Task: estimate the TASK result for an O vacancy near the interface of orthorhombic HfO2(100) on amorphous Al2O3 (0.1 Å into the amorphous Al2O3 from interface 2, at a site bonded to 2 Al + 2 Hf) (remark: one site in one model; a metastable level in HSE06; a lower structure may be missing; the same calculation in HSE06 missed its lab check).
Answer: transition level above valence band of orthorhombic HfO2 (+2/+1) 4.06 eV

Task: estimate the DFT (r2SCAN) result for O interstitial defect in the vicinity of the orthorhombic HfO2(100)/a-SiO2 interface (1.2 Å into the amorphous SiO2 from interface 1, bonded to 2 O at charge +2, bonded to 1 Hf + 1 Si at charge -2) (remark: one site in one model; includes a wider rearrangement of the stack; the defect moves or rebonds away from this site; its depth differs with its charge; the same calculation in HSE06 missed its lab check).
Answer: transition level above valence band of orthorhombic HfO2 (+1/0) 0.91 eV